First-principles data

| Formula | System | Theory | Remark | Result |
|---|---|---|---|---|
| α-cristobalite SiO2(101) with a single-silanol density of 4.9 nm⁻² | band of the antisymmetric C-H stretch of CH3 bonded to Si (4 modes per cell) at the reacting site after the step O-H* + SiMe3Cl → O-SiMe2Cl* + CH4, A_cell = 1.6 nm² | r2SCAN+rVV10 | the product may have lower forms | mean bond distance of the stretching bonds 1.093 Å; interatomic force constant along the bond axis, from the Cartesian Hessian 30.4 eV/Å² |
| clean, 2×1-reconstructed (001) face of silicon | band of the As-H stretch of AsH2 bonded to Ge (the higher in wavenumber of 2 such; one mode per cell) at the reacting site after the step AsH3(g) → AsH2* + H* (at neighbouring atoms of two dimers in one row (bare Ge and bare Ge)), A_cell = 2.4 nm² | GGA-PBEsol | the product may have lower forms | mean bond distance of the stretching bonds 1.537 Å |
| NH2/NH-terminated β-Si3N4(0001) (6.0 NH2 nm⁻², 6.0 NH nm⁻²) | band of the N-H stretch of weakly hydrogen-bonded NH bonded to two Si (one mode per cell) at the reacting site after the step N-MoF5* + N2H4 → N-MoF4(NHNH2)* + HF (earlier: MoF6 binds at N-H and loses F as HF; one surface proton had also moved), A_cell = 1.5 nm² | rev-vdW-DF2 | the product may have lower forms | mean bond distance of the stretching bonds 1.027 Å |
| hydroxylated monoclinic HfO2(-111), with 2.3 terminal OH and 2.3 bridging OH per nm² | band of the antisymmetric Hf-O stretch of O bonded to three Hf (mixed with the skeletal bend at Hf bonded to Br and six O; one mode per cell) at the reacting site after the step O-H* + HfBr4 → O-HfBr3* + HBr, 1.3 nm² cell | rev-vdW-DF2 | the product may have lower forms | mean bond distance of the stretching bonds 2.022 Å |